Computed values

crystal, system, method, remark, result
gaseous ICl3, name: iodine trichloride, binary-encounter-Bethe (BEB) theory on G0W0 levels//ωB97X-D3(BJ), not checked against measurements, total electron-impact ionization cross section at 100 eV 14.7 Å²; total electron-impact ionization cross section at 200 eV 11.1 Å²; total electron-impact ionization cross section at 500 eV 6.22 Å²; total electron-impact ionization cross section at 1000 eV 3.70 Å²
reaction Ru(dmpd)2* → Ru(CH3C(CH)CHC(CH2)CH3)(dmpd)* + H* on Ru(10-15) precovered with 1.2 dmpd per nm², "1.69 nm² cell, dmpd: 2,4-dimethylpentadienyl", harmonic transition-state theory on optB88-vdW//rev-vdW-DF2, "the same calculation in rev-vdW-DF2 missed its lab check on clean surfaces' barriers; may be too fast, as any rise to the separated fragments isn't counted", "log10 of the reaction probability per collision from the gas (300 °C, if the layer doesn't block it) 0.0"